Crystal & Symmetry & Case & Functional & Remark & Result \\
\hline
NiSi2V2 & Immm, No. 71 & cell parameters taken from Nb2NiSi2 & r²SCAN & - & average DOS within approximately ±0.2 eV of the Fermi level 0.522 states/eV per atom \\
S2Ta3 & I4/mmm, No. 139 & - & rVV10 & without LO-TO splitting & top zone-centre optical mode 294 cm⁻¹ \\
GaGeKS4 & I-4, No. 82 & - & r2SCAN+D3(BJ) & without LO-TO splitting & top zone-centre optical mode 399 cm⁻¹ \\
PdS3Si & C2/m, No. 12 & - & rVV10 & - & average volume per atom 21.2 Å³ per atom \\
LuO4Sb & P2/c, No. 13 & - & r²SCAN & doubtful & orientationally averaged effective hole mass (harmonic average) 2.757 m_e \\
ClIO2Tl2 & Pmm2, No. 25 & biaxial ε_∥ = +3.6%, (001) plane & HSE06+D3(BJ) & - & computed VBM–CBM gap 0.69 eV \\
CuPt5 & Cmmm, No. 65 & - & r²SCAN & - & formation energy -0.10 eV/atom \\
Ge2MgPtSr & I-4m2, No. 119 & biaxial ε_∥ = +2.25%, (001) plane & PET-MAD-S 1.6 (machine-learned potential) & - & average volume per atom 21.0 Å³ per atom \\